First-principles data

amorphous InGaZnO4, O atom (bonded to 2 Ga and 1 Zn; 2.56 Å from the defect) at interstitial H (charge -1; as H on metal; nearest metals Ga at 1.7 Å, Zn at 1.7 Å, Ga at 3.0 Å, In at 3.3 Å and Ga at 3.4 Å) by LAK on r2SCAN geometries (remark: such values missed their lab check; a learned potential made the glass; the structure isn't a minimum in HSE06; usually not the lowest form at this charge) => quadrupole coupling C_Q of ¹⁷O 4.81 MHz